Calculated properties

Sb4Te4SeS3 (space group P1) | HSE06 (remark: doubtful: this method may have relaxed the cell to another structure than the given one) | average volume per atom: 32.0 Å^3/atom
TiFeCoIn (space group F-43m) | SevenNet-0 (machine-learned potential) | average volume per atom: 14.0 Å^3/atom
rhombohedral Mg₂YPd₄Al (space group R-3m) | r2SCAN | average volume per atom: 16.9 Å^3/atom
monoclinic GaIn₂N₃ (space group Cc) | r2SCAN | average volume per atom: 14.1 Å^3/atom